Sc2BiSbSe4Te2, sheet, -2% biaxial strain in its plane | PBEsol | average nearest-neighbor distance 2.777 angstrom | separation of the outermost nuclei along the surface normal 6.835 angstrom | shortest Se nearest-neighbour distance 2.608 angstrom | distance from selenium to the furthest atom in its first coordination sphere 3.037 angstrom
In8IrLa2 (space group #123), +3.6% (001) biaxial strain, out-of-plane dimension fixed | r2SCAN | average nearest-neighbor distance 3.149 angstrom | shortest La nearest-neighbour distance 3.365 angstrom | distance from lanthanum to the furthest atom in its first coordination sphere 3.759 angstrom